Simulation summary

We ran DFT-HSE06 on the point defect Si_{i} in zinc-blende Si0.5Ge0.5 (an ordered alloy, charge -1, spin 1/2, about C1 symmetry, nucleus: Ge with 2 Ge at 2.39 to 2.59 Å and 2 Si at 2.53 to 2.55 Å, part of the defect and with the most spin) (remark: the state is in doubt; probably depends on the cell's size; the isotropic part lacks core polarization) and found that its a_iso(⁷³Ge) is 0.71 MHz and its b(⁷³Ge) (hyperfine tensor with A∥ = a + 2b) is -8.55 MHz.

We ran DFT-HSE06 on the point defect N_{O} in alpha-quartz germanium dioxide (charge +1, spin 1, about C1 symmetry, nucleus: Ge with 3 O at 1.71 to 1.72 Å and 1 N at 1.95 Å, 1.95 Å from the atom with the most spin) (remark: a lower, rearranged state exists; the isotropic part lacks core polarization) and found that its a_iso(⁷³Ge) is 7.92 MHz and its b(⁷³Ge) (hyperfine tensor with A∥ = a + 2b) is 0.23 MHz.

When the point defect Ge_{i} in diamond-cubic germanium (Fd-3m, #227) (at the measured lattice, charge +1, spin 1/2, about Cs symmetry, nucleus: Ge with 4 Ge at 2.41 to 2.45 Å, 2.41 Å from the atom with the most spin) is calculated with r2SCAN on HSE06 geometries (remark: this charge is never the stable one; the isotropic part lacks core polarization), the a_iso(⁷³Ge) is -18.3 MHz and the b(⁷³Ge) (hyperfine tensor with A∥ = a + 2b) is -2.69 MHz.

When the (C_{Si} + Ge_{Si}) complex in alpha-quartz silica (P3221, #154) (charge -1, spin 1/2, about C1 symmetry, nucleus: Ge with 4 O at 1.80 to 2.00 Å, part of the defect and with the most spin) is calculated with PBEsol on HSE06 geometries (remark: this charge is never the stable one; the isotropic part lacks core polarization), the a_iso(⁷³Ge) is -833 MHz and the b(⁷³Ge) (hyperfine tensor with A∥ = a + 2b) is -9.65 MHz.